DFT results

formula & space group & system & functional & remark & result \\
\hline
LiGaO$_2$ & No. 74 & - & PBE & doubtful: it includes the strain energy of another functional's geometry & ΔE relative to the R$\bar{3}$m configuration 105.8 meV per atom \\
MgCd$_2$Zn$_3$O$_6$ & No. 8 & - & r²SCAN & - & volume 13.2 Å³ per atom \\
PbSnS2 & R-3m & +1.5% biaxial strain in the (11-20) plane & PET-OMat-S (machine-learned potential) & - & energy difference ΔE with respect to the unstrained lattice 3.442 meV per atom; mean biaxial stress (tension positive) 1.372 GPa \\
Ge$_2$Si$_5$C$_5$ & No. 8 & [010]–[100] shear strain: +3.38% & r2SCAN+rVV10 & - & calculated E$_{gap}$ 0.00 eV \\